## Ge$_3$Si$_3$N$_8$ in Pm, uniaxially strained by +1% along [001], zero transverse strain
GGA-PBEsol results
directional harmonic mean hole mass ⟨1/m$_h$*⟩⁻¹: 1.226 m_e
elastic strain energy: 0.953 meV/atom
axial stress under uniaxial loading (tensile positive): 3.347 GPa

## NbLaSn$_2$O$_6$ in Fm-3m
GGA-PBEsol results
directional harmonic mean hole mass ⟨1/m$_h$*⟩⁻¹: 0.457 m_e

## SnSi2O6 in C2
r2SCAN meta-GGA results
remark: doubtful
directional harmonic mean hole mass ⟨1/m$_h$*⟩⁻¹: 2.954 m_e

## TiZrN$_2$O in Cm
GGA-PBE results
directional harmonic mean hole mass ⟨1/m$_h$*⟩⁻¹: 0.862 m_e

## Ga$_4$P$_3$As in Amm2
GGA-PBEsol results
directional harmonic mean hole mass ⟨1/m$_h$*⟩⁻¹: 0.185 m_e

## α-Sr3P2O8 in R-3m, +1.6% biaxial strain in the (0001) plane, other dimensions held
mBJ results
directional harmonic mean hole mass ⟨1/m$_h$*⟩⁻¹: 2.507 m_e

## hafnium orthosilicate in Cmmm, at a pressure of 5 GPa
GLLB-SC results
directional harmonic mean hole mass ⟨1/m$_h$*⟩⁻¹: 2.046 m_e

## Nb$_2$LiNaO$_6$ in R3
GGA-PBEsol results
directional harmonic mean hole mass ⟨1/m$_h$*⟩⁻¹: 2.544 m_e

## TiSi$_4$C$_5$ in R3m
GGA-PBE results
directional harmonic mean hole mass ⟨1/m$_h$*⟩⁻¹: 0.815 m_e

## PbMg$_4$SiO$_8$ in F-43m
GGA-PBEsol results
remark: doubtful
directional harmonic mean hole mass ⟨1/m$_h$*⟩⁻¹: 3.402 m_e

## Te2Nb2O9 in Fdd2
GGA-PBE results
directional harmonic mean hole mass ⟨1/m$_h$*⟩⁻¹: 1.473 m_e

## In$_3$AlO$_6$ in Cm
r2SCAN+D3(BJ) results
directional harmonic mean hole mass ⟨1/m$_h$*⟩⁻¹: 1.452 m_e

## Nb$_2$KRbO$_6$ in P4/mmm, uniaxially strained by +1.6% along [001], zero transverse strain
GGA-PBEsol results
remark: doubtful
directional harmonic mean hole mass ⟨1/m$_h$*⟩⁻¹: 1.489 m_e

## MgZn4S5 in R3m, +2% biaxial strain in the (0001) plane
GGA-PBE results
directional harmonic mean hole mass ⟨1/m$_h$*⟩⁻¹: 0.476 m_e

## GeZrO$_4$ in P2$_1$/m, uniaxially strained by +2% along [010]
GGA-PBE results
remark: doubtful
directional harmonic mean hole mass ⟨1/m$_h$*⟩⁻¹: 2.933 m_e

## GeSe, sheet, +0.8% uniaxial strain along a shortest lattice vector
GGA-PBEsol results
directional harmonic mean hole mass ⟨1/m$_h$*⟩⁻¹: 0.117 m_e
elastic strain energy: 0.277 meV/atom
σ$_{2D}$ (uniaxial, tensile positive): 0.335 N/m

## layered perovskite Ti$_3$La$_2$Na$_2$O$_{10}$, at a pressure of 2 GPa
r2SCAN+rVV10 results
remark: doubtful
directional harmonic mean hole mass ⟨1/m$_h$*⟩⁻¹: 1.538 m_e

## Ti$_4$LaCa$_2$NaO$_{12}$ in P-42m
r2SCAN meta-GGA results
directional harmonic mean hole mass ⟨1/m$_h$*⟩⁻¹: 1.770 m_e

## Pb2TiSnO6 in Pmm2, -0.5% uniaxial strain along [100]
GGA-PBE results
directional harmonic mean hole mass ⟨1/m$_h$*⟩⁻¹: 0.636 m_e
elastic strain energy: 0.058 meV/atom
axial stress under uniaxial loading (tensile positive): -0.211 GPa

## Sn$_3$ZrS$_8$ in R-3m, +1.5% (0001) biaxial strain
GGA-PBEsol results
remark: doubtful
directional harmonic mean hole mass ⟨1/m$_h$*⟩⁻¹: 1.021 m_e

## SnCdSi$_2$O$_7$ in C2, +1.5% biaxial strain in (001), no Poisson relaxation
GGA-PBEsol results
directional harmonic mean hole mass ⟨1/m$_h$*⟩⁻¹: 2.268 m_e

## In2O3 in Pbcn, +0.5% biaxial strain in the (001) plane
SCAN results
remark: doubtful
directional harmonic mean hole mass ⟨1/m$_h$*⟩⁻¹: 2.133 m_e

## α-magnesium sulphate, -1.5% biaxial strain in (001), no Poisson relaxation
LAK results
directional harmonic mean hole mass ⟨1/m$_h$*⟩⁻¹: 2.003 m_e

## CdMgZn2Se4 in P-42m
GGA-PBE results
directional harmonic mean hole mass ⟨1/m$_h$*⟩⁻¹: 0.277 m_e